Simulation summary

* RaPH (P4/nmm): LDA depth of absorption at 30.4 nm by TDDFT 130.7 nm, depth of absorption at 58.4 nm by TDDFT 11.7 nm, reflectance at 30.4 nm by TDDFT 0.25 %, reflectance at 58.4 nm by TDDFT 7.9 %, depth of absorption at 30.4 nm over that at 58.4 nm 11.2
* HfMnB4 (P6/mmm): LDA depth of absorption at 30.4 nm by TDDFT 12.9 nm, depth of absorption at 58.4 nm by TDDFT 7.4 nm, reflectance at 30.4 nm by TDDFT 1.64 %, reflectance at 58.4 nm by TDDFT 30.0 %
* Os2Pt (R-3m): r²SCAN depth of absorption at 30.4 nm by TDDFT 14.3 nm, depth of absorption at 58.4 nm by TDDFT 3.4 nm, reflectance at 30.4 nm by TDDFT 2.08 %, reflectance at 58.4 nm by TDDFT 37.3 %
* Cs2MnCl6 (Fm-3m): LDA depth of absorption at 30.4 nm by TDDFT 142.0 nm, depth of absorption at 58.4 nm by TDDFT 9.5 nm, reflectance at 30.4 nm by TDDFT 0.41 %, reflectance at 58.4 nm by TDDFT 12.6 %, depth of absorption at 30.4 nm over that at 58.4 nm 15.0
* MgTcB4 (Cmmm): LDA depth of absorption at 30.4 nm by TDDFT 28.9 nm, depth of absorption at 58.4 nm by TDDFT 10.3 nm, reflectance at 30.4 nm by TDDFT 0.44 %, reflectance at 58.4 nm by TDDFT 25.3 %